| Crystal | Case | Method | Remark | Result |
|---|---|---|---|---|
| glassy iron-cobalt-boron (50 at.% Fe, 38 at.% Co and 12 at.% B) | - | r2SCAN | a learned potential made the glass | constant-volume specific heat (harmonic approximation, 500 K) 0.461 J/g·K; constant-volume specific heat (harmonic approximation, 600 K) 0.468 J/g·K |
| amorphous As26S74 | - | r²SCAN+rVV10 | a learned potential made the glass | mass density ρm 2.709 g/cm³; tensile modulus 13.121 GPa; mean coordination number 2.260; bond length (mean) 2.216 Å; formation energy per atom -0.002 eV/atom |
| TiO2 glass | point defect Ge_{Ti} | HSE06 | this method missed its lab check; a learned potential made the glass; only 2 of 6 sites gave a value | σ of the vertical level E − EV over sites, q = +1 → 0 0.27 eV |
| glassy iron-chromium-silicon-boron (73 at.% Fe, 6 at.% Cr, 5 at.% Si and 16 at.% B) | - | r2SCAN | a learned potential made the glass | dens. 7.15 g/cm³ |
| amorphous Al2SiO5 | Zn on Al's site | HSE06 | this method missed its lab check; a learned potential made the glass; HSE06 spreads holes too much in silica; only 3 of 6 sites gave a value | σ of the vertical level E − EV over sites, q = 0 → -1 0.25 eV |
| Si20.4Al10.5Zr4.2O64.9 glass | - | r²SCAN+rVV10 | a learned potential made the glass; this method failed its lab check; its conductivities tend to be low | Allen-Feldman thermal conductivity at 100 K 0.400 W/mK; Allen-Feldman thermal conductivity at 150 K 0.556 W/mK; Allen-Feldman thermal conductivity at 200 K 0.667 W/mK; Allen-Feldman thermal conductivity at 250 K 0.747 W/mK; Allen-Feldman thermal conductivity at 400 K 0.892 W/mK; Allen-Feldman thermal conductivity at 500 K 0.944 W/mK |
| Ta22Te7.7O70.3 glass | - | r²SCAN+rVV10 | a learned potential made the glass; this method failed its lab check; its conductivities tend to be low | Allen-Feldman thermal conductivity at 600 K 0.701 W/mK |
| gallium-tellurium-selenium glass (19 at.% Ga, 54 at.% Te and 27 at.% Se) | - | r²SCAN+rVV10 | a learned potential made the glass | mass density ρm 5.287 g/cm³; tensile modulus 22.067 GPa; mean coordination number 2.687; bond length (mean) 2.621 Å; formation energy per atom -0.189 eV/atom |